Calculated properties

| crystal | space group | system | method | remark | result |
|---|---|---|---|---|---|
| alpha-quartz GeO2 | No. 152 | F_O-F_O complex, charge +1, spin 1/2, about C1 symmetry | PBEsol on HSE06 geometries | this charge is never the stable one | net spin on all the F atoms 0.11 electrons; net spin on all the Ge atoms 0.51 electrons; net spin on all the O atoms 0.39 electrons |
| α-cristobalite SiO2(101) with 4.9 single silanols per nm² | - | band of the wag of OH2 bonded to Mg (mixed with the rock of OH2 bonded to Mg; skeletal bend at Si bonded to four O; one mode per cell) at the reacting site before the step Mg-O-H* + Hf(NMe2)4 → Mg-O-Hf(NMe2)3* + HNMe2 (earlier: MgCp2 binds at O-H and loses Cp as CpH, then H2O replaces the grafted group's Cp with OH, releasing CpH), 1.6 nm² cell | r2SCAN+rVV10 | such values missed their lab check in r2SCAN+rVV10; other bonds also changed, which the equation doesn't show | harmonic wavenumber 844 cm-1 |
| a-In–Ga–Zn–O with cation ratio In:Ga:Zn = 5:1:6 | - | Zn atom (neighbours O at 1.91, 1.96, 1.98, 2.10 and 2.27 Å; nearest metal Zn at 2.83 Å; 2.67 Å from the defect) at interstitial H (charge +1; as a hydroxyl; nearest metals In at 2.6 Å, In at 2.6 Å, Zn at 2.7 Å, Zn at 2.7 Å and In at 3.0 Å) | LAK ΔSCF on r2SCAN geometries | not checked against measurements; a learned potential made the glass; without the cell's charged background, about 0.2 eV higher per unit of positive charge | core-level Zn 2p binding-energy shift (relative to its element's mean in the defect-free film) -0.48 eV |
| baddeleyite-type HfO2 | - | La_Hf-C_O complex, charge +2, spin 1/2, on the O site with 3 Hf at a mean 2.08 Å, about C1 symmetry, nucleus: O with 1 C at 1.40 Å and 3 Hf at 2.22 to 2.39 Å, 1.4 Å from the atom with the most spin | HSE06 | - | net p spin on the atom (in its PAW sphere) 0.072 electrons |